interstitial H in amorphous Sn-Zn oxide (Sn:Zn = 2:1) (charge +1, as a hydroxyl whose O is bonded to Sn at 2.02 Å, Sn at 2.09 Å, with the next O 1.58 Å from H) was studied in DFT (r2SCAN) (remark: a learned potential made the glass; this method's wavenumbers just missed their lab check), where its harmonic O-H stretching frequency equals 2955 cm-1, its r(O–H) equals 1.002 Å and its H Bader charge equals 0.63 e.
hydrogen interstitial (H_i) in amorphous In-W oxide with In:W = 14:1 (q = +1, hydroxyl site: O coordinated by In (2.19 Å), In (2.23 Å), In (2.26 Å), next O 1.8 Å away from H) was studied in DFT (r2SCAN) (remark: a learned potential made the glass; this method's wavenumbers just missed their lab check), where its harmonic O-H stretching frequency equals 3295 cm-1, its r(O–H) equals 0.988 Å and its H Bader charge equals 0.61 e.
interstitial hydrogen in amorphous indium gallium magnesium oxide (In:Ga:Mg = 1:1:1) (charge -1, as a hydroxyl whose O is bonded to Ga at 2.05 Å, Mg at 2.11 Å, Mg at 2.17 Å, In at 2.64 Å, with the next O 1.71 Å from H) was studied in DFT (r2SCAN) (remark: a learned potential made the glass; this method's wavenumbers just missed their lab check), where its harmonic O-H stretching frequency equals 3091 cm-1, its r(O–H) equals 0.997 Å and its H Bader charge equals 0.62 e.